With r2SCAN+rVV10, harmonic, we obtain for rhombohedral Cs₂K₂CdP₂ (R3̄m, no. 166) (element: K) a square root of the one-axis MSD of potassium atoms at 298 K from vdW-corrected r²SCAN of 0.191 Å.